First-principles data

When an H atom (neighbours Ga at 1.73 Å (which has 4 O), Ga at 1.75 Å (3 O); nearest O at 2.48 and 2.58 Å) at an O vacancy holding two H (charge +2; as one H on metal and a hydroxyl; the missing O was bonded to 3 Ga; nearest metals Ga at 1.9 Å, Ga at 2.0 Å, Ga at 2.4 Å, In at 3.3 Å and Ga at 3.3 Å) in a-InGaO (In:Ga = 1:1) is calculated with r2SCAN (remark: such values missed their lab check, which had only other elements; a learned potential made the glass), the ²H NMR quadrupolar coupling parameter C_Q is 0.075 MHz and the electric field gradient asymmetry parameter is 0.17.